Within r2SCAN+rVV10, clean c-TaN(100) substrate, distorted, after TaCl$_{5}$ adsorption (adsorbed without dissociation, 0.65/nm²) (remark: the thin slab distorts; the surface is metastable, as it has a lower form) is found to have a shortest bond length between adsorbate Ta and surface Ta of 2.83 Å, a min. d(Cl–Ta), adsorbate Cl to surface Ta of 2.44 Å, a min. d(Ta–N), adsorbate Ta to surface N of 2.22 Å and a largest Ta-Cl bond length change, adsorbed minus free molecule of 0.244 Å. Ta(CH$_{3}$)Cl adsorbed on the Al-terminated Al$_{3}$Ta(110) surface was studied in rev-vdW-DF2, where its shortest Ta(adsorbate)–Ta(surface) bond length equals 2.72 Å, its minimum bond length from adsorbed-species tantalum to surface aluminum equals 2.80 Å, its Ta–C bond distance in the adsorbate equals 2.17 Å, its longest C-H bond length in the adsorbate equals 1.11 Å and its Ta–Cl bond distance in the adsorbate equals 2.34 Å.